Calculated properties

An In–In defect pair (In_Sn–In_Sn) in cassiterite (SnO2) (charge 0, spin 1, about Cs symmetry, nucleus: Sn with 6 O at 2.01 to 2.18 Å, 3.96 Å from the atom with the most spin) was studied in DD-PBE0 on HSE06 geometries (remark: the isotropic part lacks core polarization), where its isotropic ¹¹⁹Sn hyperfine coupling constant A_iso equals 51.5 MHz and its axial component b of the tin-119 hyperfine tensor (A∥ = A_iso + 2b) equals 2.15 MHz.